DFT results

* CaGa<sub>2</sub>O<sub>4</sub> (P2<sub>1</sub>/c), (100) facet: r2SCAN surface energy σ 1.16 J m⁻²